First-principles data

α-AlF$_{3}$(01$\bar{1}$2) at the pentacoordinated surface site, ligand transfer F* + BBr3 → Br* + BFBr2, which hands Br to a top Al atom (originally bonded to 5 F), 1.92 nm² slab cell
functional: r2SCAN+rVV10
remark: not checked against measurements
energy of the most strongly bound state found (relative to the separated reactants): -1.61 eV

amorphous AlOF, ligand transfer F* + Al(C2H5)3 → C2H5* + AlF(C2H5)2, which hands C2H5 to a top Al atom (originally bonded to 4 F and 2 O), 1.39 nm² cell
functional: ωB97M-V//r2SCAN+rVV10
remark: not checked against measurements; one site of one small amorphous model; the starting site has a lower form
energy of the most strongly bound state found (relative to the separated reactants): -2.28 eV
reaction energy (from the most strongly bound state found to the separated products): 2.03 eV